With HSE06, we obtain for orthorhombic Sr2AgP (space group Cmcm) a theoretical bandgap of 0.00 eV.
Calculations on orthorhombic Mg5AgAu2 (space group Pbam) with r2SCAN yield a ρλ along the worst axis of 13.4 ×10⁻¹⁶ Ω m².
Calculations on YMn4Si2 (space group P42/mnm) with r2SCAN+SOC yield a MAE density of -0.62 MJ/m³ and a MAE of -0.11 meV per magnetic atom.
Calculations on Li3MnFe2(BO3)3 (space group P1) with r2SCAN+U yield a cell volume per atom of 9.9 Å^3/atom.